Calculated properties

Formula  Space group  System  Theory  Remark  Result
N impurity at a coherent Rh(111)–Ru(0001) interface  -  1 solute per 0.75 nm², 1:1 surface unit cell match, twist angle 0°, Ru strain -0.6% and -0.6%  r2SCAN meta-GGA  this method missed its lab check; an idealized interface, with no sites tried inside the Ru; the host has moments that may be an artifact; the conductor would break within itself first  Δ(2γ_int) per solute atom in the Rice-Wang model, solute on the Rh fracture surface (negative = embrittling) -2.08 eV; solute-induced change in work of separation, with the solute on the Rh side after fracture -0.44 J/m2
amorphous HfO2 with 6.7 OH per nm²  -  reaction [C4H9O3P]H* + MoO2Cl2 → [C4H9O3P]MoO2Cl* + HCl at a full inhibitor layer of butylphosphonic acid (bound by BuPO3H2 + OH* → PC4H10O3* + H2O; 3.3 per nm²), 1.19 nm² cell  r2SCAN+rVV10  an unconfirmed saddle; one patch of a glass that a learned potential made  H–Cl distance of the forming or breaking bond in the activated complex 1.52 angstrom; Mo–O distance of the forming or breaking bond in the activated complex 2.15 angstrom; O–H distance of the forming or breaking bond in the activated complex 1.25 angstrom; Mo–Cl distance of the forming or breaking bond in the activated complex 2.79 angstrom
O-deficient t-Hf₀.₂₅Zr₀.₇₅O₂ (P42/nmc) with 4.69% of O sites vacant and uncompensated  -  zero external stress, random alloy modelled by one Zr₂₄Hf₈O₆₁ SQS  r2SCAN+rVV10  not checked against measurements  pseudocubic short-axis length 5.063 angstrom; intermediate edge length of the pseudocubic cell 5.070 angstrom; long-axis lattice parameter of the pseudocubic cell 5.177 angstrom
beta-Ga₂O₃  C2/m  Zn-on-Ga substitution, charge +1, spin 1, on the Ga site with 4 O at a mean 1.84 Å, about Cs symmetry, nucleus: O with 2 Ga at 1.91 to 2.04 Å and 1 Zn at 2.01 Å, with the most spin, mean of 2 alike  HSE06 hybrid DFT  -  ¹⁷O isotropic hyperfine coupling constant -35.2 MHz; ¹⁷O dipolar hyperfine coupling T (A∥ = a_iso + 2T) -55.5 MHz; CQ(¹⁷O) -9.56 MHz; quadrupolar asymmetry parameter ηQ 0.31; site spin magnetisation (Voronoi-cell integration) 0.710 electrons; Ns↑ − Ns↓ in the atom's PAW sphere 0.014 electrons
the reaction NH2* → NH* + H* on Ru(0001) precovered with 9.8 NH per nm²  -  1.02 nm² cell  r2SCAN+rVV10//rev-vdW-DF2  not checked against measurements; the layer rearranges into a higher form than its reference, and a lower one may exist  reaction energy E_rxn, non-interacting separate adsorbates -0.01 eV
Si(001)-(2×1) with all other surface sites capped by H  -  reaction SiH3CH3(g) → SiH2CH3* + H* (dissociative adsorption) at neighbouring atoms of two dimers in one row (bare Si and bare Si), A = 2.36 nm² per surface cell  RPBE//r2SCAN+rVV10  r2SCAN+rVV10 missed its lab check on barriers  barrier height referenced to the adsorbed state 0.04 eV; ETS − E(separated reactants) 0.12 eV; reverse barrier 2.09 eV; energetic span δE, max(Ej − Ei) with state j after state i 0.12 eV
the transition state of the gas-phase reaction HCl + cyclo[OSiH2OSiH2OSiH2] → HOSiH2OSiH2OSiH2Cl  -  singlet path; second reactant: a molecular model of a siloxane ring of three Si; surface modeled: silica  ωB97X-D3(BJ)  -  unsigned imaginary frequency νi 137 cm^-1; net charge of the first reactant fragment from Hirshfeld population analysis -0.16 e
β-Si₃N₄(0001) with 6.0 NH₂/nm² and 6.0 NH/nm²  -  band of the antisymmetric N-H stretch of weakly hydrogen-bonded NH2 bonded to Si (one mode per cell) at the reacting site after the step N-H* + SiMe3Cl → N-SiMe2Cl* + CH4, in-plane cell area of 1.5 nm²  r2SCAN+rVV10  such values missed their lab check in r2SCAN+rVV10; the product may have lower forms; rough for a hydrogen-bonded group  Morse estimate of the anharmonic vibrational wave number 3424 cm^-1
gas-phase dissociation n-C4H10 → nPr + CH3  -  parent molecule: butane  r2SCAN-D4//ωB97X-D3(BJ)  not checked against measurements  BDE at 0 K 3.38 eV
gas-phase ion-pair formation e⁻ + MoO(Me-amd)2 → Mo(Me-amd)2⁺ + O⁻ + e⁻  -  Me-amd: N,N'-dimethylacetamidinato  r2SCAN-D4//ωB97X-D3(BJ)  not checked against measurements  0 K thermochemical threshold energy 10.90 eV
polar orthorhombic (Pca21) Hf₀.₅Zr₀.₅O₂ with Cd on 3.12% of the cation sites and compensating vacancies on 1.56% of the O sites  -  cell relaxed to zero stress, single Zr₁₆Hf₁₅CdO₆₃ SQS, all units switched together via the tetragonal structure  GGA-PBEsol  not checked against measurements  transition-state energy for polarization switching, relative to the initial polar state 47.2 meV per formula unit; end-point energy difference of the switching path (final minus initial) at fixed dopant arrangement 11.3 meV per formula unit; ferroelectric polarization Ps along c, half of the total reversal 2P_s 50.2 μC cm⁻²
In-Zn-O in the amorphous phase (In:Zn at. ratio 1:5)  -  Zn atom (bonded to 4 O; 3.32 Å from the defect) at an O vacancy holding one H (charge +1; as H on metal; the missing O was bonded to 1 In and 4 Zn; nearest metals Zn at 1.8 Å, Zn at 2.2 Å, In at 2.2 Å, Zn at 2.6 Å and Zn at 2.7 Å)  LAK on r2SCAN geometries  such values missed their lab check; a learned potential made the glass  C_Q(⁶⁷Zn) -10.2 MHz